Computed values

Formula, Space group, Method, Remark, Net magnetic moment [μB per atom]
PmPd7As2 (promethium palladium arsenide), "Fm-3m, cubic", DFT (r2SCAN), 4f moments left out, 0.00
GaVO4 (gallium vanadium oxide), "P2_12_12_1, orthorhombic", DFT (r2SCAN), -, 0.00
ScZrN2 (scandium zirconium nitride), "P4_2/mmc, tetragonal", DFT (r2SCAN), -, 0.00
Cu8Li8B9C30N9I16, "P2, monoclinic", r2SCAN+rVV10, -, 0.00
wurtzite-derived BeSiN2, -, r2SCAN+rVV10, -, 0.00
Y3SnB (yttrium tin boride), "Pm-3m, cubic", DFT-PBEsol, -, 0.00
WMgOF5, "P4, tetragonal", r2SCAN+U, the magnetic order is undecided, 0.12
ThCuSi (thorium copper silicide), "P6_3/mmc, hexagonal", DFT (r2SCAN), -, 0.16
GaAl3P4 (gallium aluminum phosphide), "Cm, monoclinic", r2SCAN+rVV10, -, 0.00
Ti7Si4N13, "R-3m, rhombohedral", DFT (r2SCAN), -, 0.00
Ni2Co3Hf5Li3Ge5, "C2, monoclinic", r2SCAN+rVV10, -, 0.00
intermetallic TiAuIn, "R3m, rhombohedral", DFT (r2SCAN), -, 0.00
Ba8Hf3Zr5O24 (barium hafnium zirconium oxide), "R-3m, rhombohedral", DFT (r2SCAN), -, 0.00
Pt3Pb2Sb (platinum lead antimonide), "Cmcm, orthorhombic", DFT (r2SCAN), -, 0.00
intermetallic LiMgNiBi, "F-43m, cubic", hybrid DFT (HSE06), -, 0.00
ZrTa2S6, P-31m, r2SCAN+rVV10, -, 0.00